Calculated properties

PBEsol ΔSCF on r²SCAN geometries gives a defect pair of substitutional N on the P site and substitutional Si on the In site in InP (charge +1, atom: Si with 1 N at 1.79 Å and 3 P at 2.34 Å, part of the defect) (remark: such values missed their lab check; one k-point can split like atoms by about 0.3 eV; the frozen core may make Si's shifts 10 to 20% too large) a Si 2p core-level shift with respect to Si_In in the +1 charge state of 0.17 eV.

DFT-PBEsol predicts that Al0.75Sc0.25N, layered hexagonal, buckling suppressed by constraint, Zr dopant on 6.25% and compensating V_cation on 2.08% of cation sites (clamped to the wurtzite phase's (0001) plane at +3% biaxial strain, one quasi-random Al32Sc12Zr3N48 cell) (remark: not checked against measurements) has a ΔE vs. wurtzite film of 34.0 meV per formula unit.